A Zn atom (bonded to 4 O; 3.75 Å from the defect) at an O vacancy holding one H (charge -1; as H on metal; the missing O was bonded to 2 Ga and 1 Zn; nearest metals Zn at 1.6 Å, Ga at 1.8 Å, Ga at 1.9 Å, Zn at 3.2 Å and In at 3.3 Å) in amorphous InGaZnO4 was studied in r2SCAN (remark: such values missed their lab check; a learned potential made the glass; it may ionize in a larger cell; metals trap two of the electrons, and in HSE06 such forms are almost never as stable as charge +1), where its ⁶⁷Zn quadrupole coupling C_Q (eQV_zz/h) equals 34.2 MHz and its quadrupolar asymmetry parameter ηQ equals 0.72.

A Zn atom (bonded to 5 O at 2.03 to 2.31 Å) in amorphous mixed oxide of indium, gallium and zinc in the atomic proportions 1:1:4 (defect-free, quenched sample 1) was studied in HSE06 on r2SCAN geometries (remark: such values missed their lab check; a learned potential made the glass), where its ⁶⁷Zn quadrupole coupling C_Q (eQV_zz/h) equals 27.3 MHz.